DFT results

formula, theory, "shortest interfacial O–Ru bond, adsorbate O to surface Ru [Å]", "shortest interfacial C–Ru bond, adsorbate C to surface Ru [Å]", O-C bond length of the adsorbed species [Å], longest intra-adsorbate C-C bond length [Å]
cyclic CH(O)CH2CH2CHCHCH adsorbed on the Ru(10-15) surface, rev-vdW-DF2, 2.13, 2.13, 1.47, 1.53